Computed values

AgGaTeS (space group Cc)
functional: r²SCAN+rVV10
energy above the ground-state hull: 27 meV atom⁻¹
cohesion energy: 3.38 eV atom⁻¹
calculated density: 5.53 g/cm^3
formation energy per atom including spin-orbit coupling: -0.430 eV atom⁻¹

Cu2CdGeTe2Se2 (space group C2), Sb on Ge's site
functional: r²SCAN+rVV10 with HSE06 band edges
full width at half maximum of the emission band at 300 K for hole capture at charge 0: 0.20 eV

eta carbide (Fe$_{2}$C), (101) surface plane, terminated by Fe over C
functional: DFT-r2SCAN
work function: 4.27 eV

YAlO$_{3}$ (space group Pnma), O-site vacancy, 4c (0.48, 0.25, 0.58)
functional: r²SCAN with HSE06 band edges
remark: further charges may be stable
zero-phonon energy for electron capture at a centre of charge +2: 3.88 eV
E$_{rel}$ (e⁻ capture at q = +2): 1.22 eV
mean energy of the phonons coupled to electron capture by a center of charge +2: 62 meV
Huang–Rhys factor (lower bound) for electron capture in the +2 charge state: 19.6
classical electron capture barrier for charge state +2: 1.45 eV
emission maximum assuming radiative electron capture by a center of charge +2: 2.66 eV

Sc$_{0.25}$In$_{0.75}$N (space group P6$_{3}$mc), random solid solution
functional: DFT-r2SCAN
E$_{form}$: -0.54 eV atom⁻¹

Zn$_{3}$WN$_{4}$ (space group Pmn2$_{1}$), native Zn interstitial, equilibrated with the crystal's decomposition phases
functional: r²SCAN with HSE06 band edges
remark: further charges may be stable
defect formation energy E^f for a mid-gap Fermi level: 3.09 eV

wurtzite-stannite Cu$_{2}$CdGeSe$_{4}$, Sb dopant on a Ge site
functional: r²SCAN with HSE06 band edges
zero-phonon transition energy for hole capture by the q = 0 defect: 0.64 eV
structural relaxation energy after a defect of charge 0 captures a hole: 0.14 eV
mean phonon energy E$_{ph}$ for capture of a hole by the 0 charge state: 18 meV
lower limit of the Huang-Rhys parameter for hole capture at q = 0: 7.9
classical activation energy for non-radiative capture of a hole by the defect with charge 0: 0.43 eV
free-to-bound emission peak (radiative hole capture, initial q = 0): 0.50 eV

rutile IrO$_{2}$
functional: DFT-r2SCAN
Ir–O nearest-neighbor distance: 1.96 Å

petedunnite (CaZnSi2O6) (space group C2/c), Al on Si's site
functional: DFT-HSE06
trap level E$_{t}$ − E$_{v}$ (0/1-): 1.13 eV
trap depth E$_{c}$ − E$_{t}$ (0/1-): 5.04 eV

Nb$_{3}$VSe$_{6}$(0001) surface (space group P6$_{3}$22), terminated by V over 3 Se and, on the other side, terminated by 3 Se over 3 Nb
functional: DFT-r2SCAN
surface energy γ̄ (mean of top and bottom surfaces): 0.89 J/m²
azimuthally averaged mean surface stress (tensile > 0): 0.1 N/m

InSe (space group Pnnm), (100) surface, ending in Se over In and Se
functional: r²SCAN+rVV10
surface energy γ: 0.56 J/m²

CdZn2S3 (space group Cc), S on Cd's site, in the growth that favours it most
functional: r²SCAN with HSE06 band edges
defect formation energy E^f for a mid-gap Fermi level: 2.21 eV

scheelite ScVO$_{4}$, neutral Sc-site vacancy, Sc-rich regime
functional: DFT-r2SCAN
formation energy: 13.92 eV

Ti$_{3}$W(PO$_{4}$)$_{6}$ (space group R3), F dopant on an O site, site 9b, x/a = 0.02, y/b = 0.82, z/c = 0.05
functional: r²SCAN with HSE06 band edges
remark: further charges may be stable
trap level E$_{t}$ − E$_{v}$ (1+/0): 2.83 eV
trap depth E$_{c}$ − E$_{t}$ (1+/0): 1.10 eV

Ba$_{2}$SnS$_{3}$F$_{2}$(001) surface (space group Pnma), terminated by 2 S over half a plane of Ba and S, from the bulk band edges
functional: DFT-HSE06
electron affinity (EA): 2.02 eV

Ba4InO (space group Cmcm), (010) surface, ending in half a plane of Ba over Ba
functional: r²SCAN+rVV10
work function: 2.25 eV

SrGa$_{2}$S$_{4}$(011) surface (space group Fddd), terminated by S over 3 S, from the bulk band edges
functional: DFT-r2SCAN
ionization potential: 6.79 eV

ilmenite CdSnO$_{3}$(01$\bar{1}$2) surface, terminated by O over O and Cd
functional: DFT-r2SCAN
height of occupied surface states above the valence-band maximum (VBM): 0.39 eV
half the trace of the surface stress tensor (tensile positive): 0.8 N/m

marcasite-type RuN$_{2}$, neutral N-site vacancy, N-rich regime
functional: DFT-r2SCAN
formation energy: 1.21 eV

La$_{2}$MgO$_{4}$(101) surface (space group I4/mmm), terminated by half a plane of MgO over O, from the bulk band edges
functional: DFT-r2SCAN
electron affinity (EA): 2.19 eV

V$_{4}$Co$_{2}$N (space group Fd$\bar{3}$m), neutral Co-site vacancy, Co-rich regime
functional: DFT-r2SCAN
unrelaxed defect formation energy: 1.85 eV
Δμ$_{tot}$: -1.6 μ_B

Pd$_{1.5}$Co$_{0.5}$MnAl (space group Fm$\bar{3}$m), random solid solution
functional: DFT-r2SCAN
heat of mixing: -0.8 meV atom⁻¹
symmetric Margules parameter W: -0.008 eV per shared site
net spin magnetization: 1.25 Bohr magnetons per atom
calculated density: 8.08 g/cm^3
excess volume over the linear Vegard interpolation between end members: 1.7 %

AgZnInTe3 (space group Cm), Ag vacancy
functional: DFT-HSE06
trap level E$_{t}$ − E$_{v}$ (0/1-): 0.03 eV
trap depth E$_{c}$ − E$_{t}$ (0/1-): 0.99 eV

scheelite-type SrZnF$_{4}$, Sr-site vacancy
functional: r²SCAN with HSE06 band edges
zero-phonon energy for electron capture at a centre of charge -1: 6.30 eV
E$_{rel}$ (e⁻ capture at q = -1): 3.03 eV
mean energy of the phonons coupled to electron capture by a center of charge -1: 39 meV
Huang–Rhys factor (lower bound) for electron capture in the -1 charge state: 77.0
classical electron capture barrier for charge state -1: 0.88 eV
emission maximum assuming radiative electron capture by a center of charge -1: 3.27 eV

CaIn$_{2}$S$_{4}$ (space group Cccm), S-site vacancy, 8k position, fractional coordinates 0.25, 0.25, 0.18
functional: r²SCAN with HSE06 band edges
remark: further charges may be stable
zero-phonon energy for electron capture at a centre of charge +2: 1.63 eV
E$_{rel}$ (e⁻ capture at q = +2): 1.26 eV
mean energy of the phonons coupled to electron capture by a center of charge +2: 11 meV
Huang–Rhys factor (lower bound) for electron capture in the +2 charge state: 116.2
classical electron capture barrier for charge state +2: 0.03 eV

Sc$_{2}$HfAl (space group P4/mmm)
functional: DFT-r2SCAN
mean atomic volume: 21.1 Å3/atom

Zr9Pt11 (space group I4/m), (101) surface, ending in ZrPt over Zr
functional: DFT-r2SCAN
work function: 3.67 eV

GeSSe₃Zr (space group Cmc2₁, #36)
functional: r²SCAN+rVV10
exfoliation energy per unit area: 21.4 meV Å⁻²
E$_{exfoliation}$: 69 meV atom⁻¹
monolayer ionization potential: 5.40 eV
monolayer electron affinity: 4.07 eV

half-Heusler ZrNiBi, Al in dilute solid solution
functional: DFT-r2SCAN
remark: it replaces Bi
enthalpy of solution at saturation: -0.93 eV
relaxation volume ΔV$_{rel}$: -8.9 Å³ per solute atom

V2RhC (space group P63/mmc)
functional: DFT-r2SCAN
theoretical energy gap: 0.00 eV

rutile TaO$_{2}$(110) surface (space group P4$_{2}$/mnm), terminated by O over Ta$_{2}$O$_{2}$
functional: DFT-r2SCAN
half the trace of the surface stress tensor (tensile positive): -0.2 N/m

BaP$_{3}$ (space group C2/m), Se dopant on a P site, Wyckoff site 8j, x = 0.08, y = 0.27, z = 0.71, optimal growth conditions for forming the defect
functional: r²SCAN+rVV10 with HSE06 band edges
defect formation energy E^f for a mid-gap Fermi level: 1.45 eV